Calculated properties

Formula & Symmetry & Case & observed & Functional & Remark & Result \\
\hline
tetragonal BaGa$_{2}$Se$_{4}$ & I4/m & - & - & DFT-PBEsol & without LO-TO splitting & highest optical phonon frequency at Γ 283 1/cm \\
tetragonal LaNiGa$_{3}$ & I-4m2 & - & - & LAK & doubtful: it includes the strain energy of another functional's geometry & formation energy from the elements -0.57 eV/atom \\
cubic Cd$_{3}$PbSe$_{4}$ & Pm-3m & - & - & DFT-HSE06 & - & speed of sound (shear waves, polycrystal) 2.003 km s⁻¹; Debye temperature derived from elastic moduli 228.9 K \\
orthorhombic MgS$_{2}$ & Pnnm & - & - & PBEsol on HSE06 bands + SOC & - & 300 K electron mobility averaged over x, y and z 38.21 cm²/(V s); μ$_{h}$ (300 K, directional average) 20.99 cm²/(V s) \\
tetragonal AuRhCu$_{2}$ & P4/mmm & - & - & DFT-r2SCAN & - & ρ 13.09 g/cc; mean distance to the closest neighbouring atom 2.607 Å; a-axis lattice constant 4.101 Å; lattice constant c 3.220 Å; average of the 12 shortest interatomic distances from the Rh site 2.704 Å \\
monoclinic Na$_{2}$ThAu$_{2}$Se$_{4}$ & C2/m & - & - & DFT-r2SCAN & - & calculated minimum direct band gap 0.253 eV \\
trigonal Na$_{2}$ThP$_{2}$ & P-3m1 & uniaxially strained by +3% along [0001] & - & r2SCAN+SOC & - & atomic volume 25.0 Å^3/atom \\
ScRhNi2 & P4/mmm & - & - & MS-B86bl & - & formation energy from the elements -0.45 eV/atom \\
tetragonal Hf$_{3}$Si$_{2}$ & P4/mbm & +1% biaxial (001) strain at constant perpendicular cell length & - & DFT-r2SCAN & - & mean distance to the closest neighbouring atom 2.644 Å; shortest bond length from Si to its first coordination sphere 2.476 Å; longest Si bond length in the first coordination shell 2.807 Å \\
tetragonal YSi$_{2}$ & - & +3% biaxial (110) strain at constant perpendicular cell length & unstrained YSi2 (phase not stated): band gap 0 eV (metallic, no gap) & optB88-vdW & - & calculated electronic band gap 0.00 eV \\
rhombohedral RbYSTe & R3m & - & - & PET-MAD-S 1.6 (machine-learned potential) & without LO-TO splitting & highest optical phonon frequency at Γ 244 1/cm \\
NbPdGe & P63/mmc & - & - & optB86b-vdW & - & atomic volume 15.8 Å^3/atom \\